Task: estimate the HSEsol result for Ni₄PdCo (P3m1, No. 156).
Answer: mean density of states in a window of roughly ±0.2 eV centred on E_F 0.421 states/eV per atom, near-E_F spin polarization -45.12 % and largest on-site spin moment 1.966 Bohr magnetons

Task: estimate the PBEsol result for a (100)-oriented film of CrB (thickness of about 9 Å, with substitution of the outermost Cr by W).
Answer: workfunction 5.0 eV

Task: estimate the r2SCAN+D3(BJ) result for the (100) AlCuAg surface (I4mm, No. 107) (t_film = 7.8 Å).
Answer: workfunction 4.1 eV

Task: estimate the r2SCAN result for a neutral Ga vacancy defect (VGa) in AlGaMgO₄ (C2/m, No. 12) (42-atom cell, chemical potentials of the pure elements).
Answer: defect formation energy 8.9 eV

Q: What does PET-OMAD-S (machine-learned potential) give for As incorporated on the N sublattice (AsN) (site 3 of 4) in Al₃Ga₂N₄P (R3m, No. 160) (substitution level 1/12)?
A: The substitution energy E_sub is 2.6 eV.

Task: estimate the r2SCAN+rVV10 result for a neutral Ti antisite on the Al site (TiAl) in AlTi₂ (P6₃/mmc, No. 194) (Al-rich limit, 36-atom supercell).
Answer: defect formation energy 1.9 eV

Q: What does r2SCAN+SOC give for Ir substituting for Ru in W2RuNi (P4/mmm) (1 in 8)?
A: The mean density of states in a window of roughly ±0.4 eV centred on E_F is 0.546 states/eV per atom.

Task: estimate the r2SCAN result for the (100) BiPd₄Pt₄ surface (I4/mmm, No. 139) (t_film = 8.5 Å).
Answer: E_surf 1.7 J m-2